First-principles data

[r²SCAN] orthorhombic Zn₃MgTe₄ in Pmm2, No. 25: atomic volume = 29.8 Å^3/atom
[PET-MAD-S 1.6 (machine-learned potential)] rhombohedral Ta₂BaAs₂O₁₁ in R3̄m, No. 166, (112̄0) plane strained biaxially by -2.4%: atomic volume = 15.0 Å^3/atom